HSE06 hybrid DFT run on c-BN, B antisite on the N site, charge +1, spin 1/2, about Cs symmetry, nucleus: B with 3 N at 1.52 to 1.58 Å and 1 B at 1.61 Å, 1.61 Å from the atom with the most spin, mean of 2 alike (remark: the ground state is unsure) finished: ¹¹B quadrupolar coupling constant C_Q = -1.46 MHz, asymmetry parameter of the electric-field-gradient (EFG) tensor = 0.47, atomic spin population (Voronoi partitioning) = 0.044 electrons, integrated s spin density inside the atomic PAW sphere = 0.003 electrons, p-orbital spin population in the atom's PAW sphere = 0.029 electrons